DFT results

Compound & Space group & System & Theory & Result \\
\hline
titanium pyroarsenate (TiAs₂O₇) & C2 & neutral vacancy on the O sublattice (VO) & r²SCAN with the RPA's correction & V_O formation energy (RPA-corrected) 2.17 eV \\
Be₂MgF₆ & C2 & - & r²SCAN+U, scaled to measurement & E_em(Mn²⁺) from r²SCAN+U 2.50 eV \\